Calculated properties

With PBEsol, we obtain for PbSn₅C₆ [No. 156] a m_h* (harmonic average over directions) of 0.139 m0.
With PBEsol, we obtain for Si2GeN4 [P21/m] (+2% uniaxial strain along [010]) a m_h* (harmonic average over directions) of 1.067 m0, a total energy per atom referenced to zero strain of 5.916 meV atom⁻¹ and a uniaxial stress σ (positive in tension) of 8.445 GPa.
With rev-vdW-DF2, we obtain for YScGa₄N₆ [No. 8] (+2.4% biaxial strain parallel to (001), zero out-of-plane strain) a m_h* (harmonic average over directions) of 2.223 m0.
With PBE+U, we obtain for Cu₂InGaO₄ [No. 164] (remark: doubtful) a m_h* (harmonic average over directions) of 2.309 m0.
With r2SCAN+D3(BJ), we obtain for PHF2 [P212121] (+1% biaxial strain in the (001) plane) (remark: doubtful) a m_h* (harmonic average over directions) of 1.244 m0.
Calculations on cubic BaTiO₃ (uniaxial [001] strain of +2%) with revPBE (remark: doubtful) yield a m_h* (harmonic average over directions) of 1.142 m0.
Calculations on cubic double perovskite Ba₂CaMoO₆ (under biaxial strain of -1.5% in the (001) plane) with PBE (remark: doubtful) yield a m_h* (harmonic average over directions) of 1.830 m0.
Calculations on ScYSi₂O₇ [No. 5] with LDA (remark: doubtful) yield a m_h* (harmonic average over directions) of 2.365 m0.
Calculations on Na₂PtO₂ [No. 71] (under biaxial strain of +1.2% in the (001) plane) with TPSS (remark: doubtful) yield a m_h* (harmonic average over directions) of 2.375 m0.
With PBE, we obtain for Hf2SnSiO8 [I-4m2] (+2.4% uniaxial strain along [110]) (remark: doubtful) a m_h* (harmonic average over directions) of 3.885 m0.
Calculations on HfSn₂PtSe₈ [No. 12] with r2SCAN yield a m_h* (harmonic average over directions) of 0.657 m0.
Calculations on InGaO₃ [No. 161] with LDA yield a m_h* (harmonic average over directions) of 1.488 m0.
Calculations on SnGe₃Se₄ [No. 6] with LDA (remark: doubtful: the gap is so narrow that the bands may be inverted) yield a m_h* (harmonic average over directions) of 0.324 m0.
With PBE, we obtain for GaAl₅N₆ [No. 157] a m_h* (harmonic average over directions) of 0.690 m0, a Hill shear modulus of 118.4 GPa, an E_VRH of 294.3 GPa, an elastic constant C11 of 365.9 GPa and an elastic constant C12 of 124.6 GPa.
With r2SCAN, we obtain for zinc-blende AlAs (under biaxial strain of +0.8% in the (110) plane) a m_h* (harmonic average over directions) of 0.264 m0, a total energy per atom referenced to zero strain of 1.430 meV atom⁻¹ and an average in-plane normal stress (+ tensile, − compressive) of 1.286 GPa.
Calculations on AgYO₂ [No. 166] with PBE yield a m_h* (harmonic average over directions) of 1.219 m0.